DFT results

We ran PBEsol+D3(BJ) on Ti2O3 (space group R-3c) (remark: doubtful) and found that its near-Fermi-level density of states (DOS, window half-width ≈ 0.2 eV) is 0.393 states/eV per atom.
We ran RPBE on a (001)-oriented α-PbO2-type GeO₂ surface (7.2 Å thick film) and found that its CBM depth below vacuum is 5.15 eV.
We ran DFT-PBEsol on Li on the Zn site (Li_Zn) in ZnMg₃O₄ (space group Pmm2, no. 25) ((010) biaxial strain ε = +0.75% ({0001} in hexagonal indices), substitution fraction 1/4) and found that its lattice parameter a is 3.518 angstrom, its cell length b is 4.169 angstrom, its lattice parameter c is 6.070 angstrom, its mean dopant-site bond length (CN = 5) is 2.098 angstrom and its relative variation of the volume per atom is -0.935 %.
When a neutral N monovacancy (V_N) (site 6 of 6) in AlIn₅N₆ (space group P3m1, no. 156) (36-site supercell, all Δμ = 0 relative to the elemental phases) is calculated with PET-OMat-S (machine-learned potential), the formation energy E_f is 1.74 eV.